DFT results

- Hf5Sn3 in P6_3/mcm, No. 193, (11-20) facet: r2SCAN surface energy 1.64 J/m2
- CsI2F in P4/mmm, (211) surface: r2SCAN+rVV10 surface energy 0.19 J/m2
- Cr3IrN in Pm-3m, No. 221, (310) facet: r2SCAN surface energy 2.35 J/m2
- SrPd6Sn4 in P-6m2, No. 187, (30-31) facet: r2SCAN+rVV10 surface energy 1.22 J/m2